Calculated properties

At the PET-OMat-S (machine-learned potential) level, rhodium incorporated on the zinc sublattice in B1 zinc(II) oxide (1 in 16) shows an energy of substitution of 2.88 eV.
At the r²SCAN level, sulfur incorporated on the oxygen sublattice (site 1 of 3) in lanthanum pyrosilicate in C2/m (1 in 21) shows a cell length a of 7.305 Å, a length of lattice vector b of 9.712 Å, a unit-cell edge length c of 4.740 Å, an average nearest-neighbor distance at the doped site of 2.102 Å and a volumetric strain based on volume per atom of 1.731 %.
At the vdW-DF-cx level, lanthanum incorporated on the calcium sublattice in Sr2CaTaO6 in P2_1/c (1 in 4) shows an electronic DOS in a window of about ±0.4 eV centered on the Fermi energy of 0.861 states/eV per atom.
According to HSE06+D3(BJ), a neutral antimony-on-selenium antisite defect (6-fold site) in Sb2Se in P-3m1 (36-atom cell) has a calculated HOMO-LUMO gap of 0.000 eV.
At the MACE-MPA-0 (machine-learned potential) level, the (110) surface plane of MoRh2Al in P4/mmm (6.0 Å film) shows a surface formation energy of 2.25 J/m2.
At the r2SCAN+D3(BJ) level, Cs2MoOBr5 in I4mm shows a hole effective mass (harmonic mean over directions) of 2.598 m₀ and a largest atomic spin magnetic moment of 0.461 μB.
According to HISS, MnCr2O8 in P-3 has a net magnetization of 0.27 μ_B/atom.
According to LDA, nitrogen incorporated on the oxygen sublattice (site 3 of 8) in Ti3SeO8 in P1 (1 in 24) has a net μ_spin per cell of 1 μB and a largest atomic spin magnetic moment of 0.811 μB.
According to r²SCAN, a neutral bromine-on-nickel antisite defect in FrNiBr3 in P6_3/mmc (30-atom cell) has a net μ_spin per cell of 13 μB and a largest atomic spin magnetic moment of 1.554 μB.
At the PBEsol level, the (11-20) surface of Rb2LiRhH6 in P-3m1 (5.9 Å film) shows a surface formation energy of 0.29 J/m2.
At the HSE06 level, a neutral hafnium monovacancy (site 1 of 2) in Hf4Nb2C3N3 in P2/m (24-atom cell) shows an electronic DOS in a window of about ±0.4 eV centered on the Fermi energy of 0.222 states/eV per atom.
According to PET-OMat-S (machine-learned potential), the neutral silver self-interstitial in Ag5Cu in P4/mmm (24-atom cell, Cu-rich) has a formation enthalpy of 1.82 eV.
At the HSE06 level, YCuHf2N4 in Cmcm shows a formation energy per atom of -1.40 eV/atom.
According to r²SCAN, a neutral palladium-on-niobium antisite defect in Nb2Pd9Zn in P4/mmm (24-atom cell) (remark: doubtful: the average over energy may be far from the value at the Fermi level itself, and can even change the other way) has an electronic DOS in a window of about ±0.4 eV centered on the Fermi energy of 0.606 states/eV per atom.
According to HISS, the (110) surface plane of CaZnIn4 in Cmcm (13.0 Å film) (remark: doubtful) has an electronic DOS in a window of about ±0.2 eV centered on the Fermi energy of 0.313 states/eV per atom.
According to r²SCAN, Ta6NbCo6 in R-3m has a lowest q = 0 optical phonon frequency ν_opt (minus sign if imaginary) of 67.79 cm⁻¹.
According to HLE17, the (010) surface plane of SrVO3 in P2_1/m (7.9 Å film) (remark: doubtful) has a net magnetization of 0.00 μ_B/atom.
At the PBEsol level, Cd5SeTe4 in I-4 shows a V/N of 32.9 Å³ per atom.
At the r²SCAN level, the (110) surface of Cs5AgBr4 in I4/mmm (7.2 Å film) shows an electron affinity of 1.25 eV.
According to HSE06, palladium incorporated on the silver sublattice (site 1 of 2) in Ag4Al5 in P-1 (1 in 16) has an electronic DOS in a window of about ±0.4 eV centered on the Fermi energy of 0.276 states/eV per atom.
At the mBEEF level, MgZn3S3Te in Pm (remark: doubtful: it includes the strain energy of another functional's geometry) shows a formation energy per atom of -0.95 eV/atom.
At the r²SCAN level, scandium incorporated on the calcium sublattice in Ca2RuH6 in Fm-3m (1 in 8) shows a cell length a of 7.114 Å, an average of the 12 shortest interatomic distances from the doping site of 2.411 Å and a volumetric strain based on volume per atom of -2.950 %.
According to PBEsol, the (11-20) surface plane of KBiSSe in R3m (4.2 Å film) has an electron affinity of 2.34 eV.
According to HSE12s, the (11-20) surface plane of VFeSb in P6_3/mmc (8.7 Å film) has a net magnetization of 1.47 μ_B/atom.
At the PBEsol level, In substituting for Ge in Cr3GeC in Cmcm (1 in 6) shows an electronic DOS in a window of about ±0.4 eV centered on the Fermi energy of 1.029 states/eV per atom, a spin polarization near the Fermi level of 1.78 % and a largest atomic spin magnetic moment of 0.743 μB.
According to r²SCAN, a neutral interstitial carbon atom in RhPd3 in Pm-3m (32-atom cell) has a largest displacement of a host atom of 0.098 Å.
According to r²SCAN, the (11-20) surface of theta-TaN in P-6m2 (4.4 Å film) has a work function of 4.28 eV. Measurements on TaN (phase not stated) find a work function of 4.3 eV (film, approximate, gate metal).
According to PBEsol, Li4Ba2As3P in Amm2 has a V/N of 21.1 Å³ per atom.
According to r²SCAN, SrSnSeS in Cm (remark: doubtful: the cell and its end members may not have kept one structure) has a mixing energy relative to SrSnS2 and SrSnSe2 in the Cm structure of 7.567 meV per atom.
According to r²SCAN, hydrogen incorporated on the oxygen sublattice (2-fold site) in strontium orthovanadate in R-3m (1 in 16) (remark: doubtful: the cell's symmetry or starting geometry may have kept it from a lower structure) has an average nearest-neighbor distance at the doped site of 1.717 Å.
According to MS-PBEl, the (001) surface plane of lithium hexafluorostannate in P4_2/mnm (4.6 Å film) has an electron affinity of 2.46 eV.
At the HSE06 level, gold incorporated on the indium sublattice in corundum-type indium sesquioxide (3.57% Au) shows a cell length a of 5.494 Å, a unit-cell edge length c of 14.57 Å, an average of the 6 shortest interatomic distances from the doping site of 2.209 Å and a volumetric strain based on volume per atom of 0.102 %.